First-principles data

* AlGaN2 (P3m1), P3m1-type order, 50% pairs of dissimilar atoms: PBE E_rel (reference: P3m1 ordering, 33% unlike pairs) 0.768 meV per atom